{"formula": "reactant-side complex (gas-phase protolysis, ZrF₄ + HCOOH → Zr(HCOO)F₃ + HF)", "case": "singlet", "xc": "ωB97X-D3(BJ)", "H–F distance (bond formed in the reaction) [Å]": 1.64, "H-F Mayer bond order (bond formed by the reaction)": 0.10}